When the (001) surface of AgPO3 in P21/c (ending in Ag over O, from the bulk band edges) is calculated with DFT-r2SCAN, the electron affinity is 4.52 eV. When the (100) surface of TlBF4 in Pnma (ending in F (out of BF3) over BF2 (out of BF3), TlF, TlF, BF3, BF3 and TlF, from the bulk band edges) is calculated with DFT-r2SCAN, the electron affinity is 2.78 eV. When the (112̄) surface of (H₃O)₂ZrF₆ in C2/c (top layer F, then H, from the bulk band edges) is calculated with DFT-HSE06, the electron affinity is 2.14 eV. When the (001) surface of double perovskite Sr₂CaTeO₆ (top layer O, then 2 Sr, from the bulk band edges) is calculated with DFT-HSE06, the electron affinity is 0.26 eV.